Simulation summary

AgSbBr4 (P2/m, no. 10), two-dimensional crystal, 2 layers by PBE+D3(BJ) => E_vac − E_CBM 4.62 eV
ZrTi4N5(001) surface (I4/m, no. 87), 8.7 Å film by DFT (PBEsol) => density of electronic states g(E) within roughly 0.2 eV on either side of the Fermi level 0.474 states/eV per atom
Sc5InN6(100) surface (C2/m, no. 12), 20.5 Å film by DFT (PBE) => surface energy 1.17 J/m²
ε-Cu3Sn (Pmmn, no. 59), Ag on the Cu site (site 1 of 2), 8.33% Ag by DFT (PBEsol) => lattice parameter a 4.294 Å, cell parameter along the b axis 5.545 Å, cell parameter along the c axis 4.784 Å, average of the 12 shortest interatomic distances from the doping site 2.773 Å, per-atom volume change ΔV/V0 2.790 %